First-principles data

## tetragonal Bi3Pd12Zr (P4/mmm), point defect O_i (q = 0), 32-atom cell
r2SCAN-L results
electronic density of states near the Fermi level (within about 0.4 eV): 0.501 states/eV per atom

## monoclinic CaGa4O7 (C2/c)
WC results
calculated widest gap in the density of states around E_F: 2.727 eV
calculated E_gap (HOMO-LUMO): 2.727 eV

## Tb2BiO2 (I4/mmm), (101) surface, 7.4 Å film
DFT-PBEsol results
average nearest-neighbor distance: 2.371 angstrom
vertical distance between the film's topmost and bottommost nuclei: 5.889 angstrom
shortest interatomic contact: 2.103 angstrom

## Zn2Cu2Sn3SiP8 (C2)
PET-MAD-S 1.6 (machine-learned potential) results
E_f: -0.2 eV per atom

## hexagonal TeO3 (tellurium(VI) oxide) (P6_322), vanadium-for-tellurium substitution, 1 in 12
mBEEF results
M_tot per cell: 1 Bohr magnetons
largest local magnetic moment (spin contribution): 0.160 Bohr magnetons

## TaNbWRu (F-43m)
r2SCAN+SOC results
mean Fermi velocity ⟨v_F⟩: 3.764 10⁵ m/s

## hexagonal InNi2Y (P6_3/mmc), (10-10) surface, 3.8 Å film
r2SCAN+rVV10 results
surface energy: 1.9 J/m²

## Ta2Si (I4/mcm), Sn substituting for Si, 1 in 8
DFT-r2SCAN results
electronic density of states near the Fermi level (within about 0.4 eV): 0.560 states/eV per atom

## Fe2O3 (R-3c), Cu substituting for Fe, 1 in 16
DFT-r2SCAN results
remark: doubtful
spin polarization near E_F: 11.98 %
M_tot per cell: 73 Bohr magnetons
largest local magnetic moment (spin contribution): 4.074 Bohr magnetons

## Ta2Nb4CN5 (P-6m2), neutral N interstitial, 48-atom cell, from the pure elements
DFT-r2SCAN results
E_f: 2.6 eV

## monoclinic Hf2S7Se3Zr3 (Cm)
HSE06+D3 results
calculated minimum direct band gap: 1.506 eV

## tetragonal AgLa2Pt3Sn4 (P-4m2), point defect V_Pt (q = 0) (5-fold site), 30-atom cell
r2SCAN+SOC results
electronic density of states near the Fermi level (within about 0.4 eV): 0.453 states/eV per atom

## tetragonal Co2PdSc3 (P4/mmm), (110) surface, 4.4 Å film
DFT-HSE06 results
electronic density of states near the Fermi level (within about 0.2 eV): 0.541 states/eV per atom
spin polarization near E_F: -18.44 %
largest local magnetic moment (spin contribution): 1.669 Bohr magnetons

## tetragonal AlMg3Sc4 (P4/mmm), point defect Sc_Al (q = 0), 32-atom cell
vdW-DF2 results
electronic density of states near the Fermi level (within about 0.4 eV): 1.158 states/eV per atom

## Sc5SbSe5 (C2/m), (100) surface, 11.5 Å film
DFT-r2SCAN results
electronic density of states near the Fermi level (within about 0.2 eV): 0.505 states/eV per atom

## monoclinic PtSTe (C2/m), point defect S_Pt (q = 0), 36-atom cell
r2SCAN+rVV10 results
average outward breathing displacement of the defect's nearest neighbours: 0.102 angstrom
maximum host-atom displacement: 0.203 angstrom